Simulation summary

According to hybrid DFT (HSE06), LiBa4Bi3O12 (Im-3m) has a theoretical E_g^dir of 2.062 eV.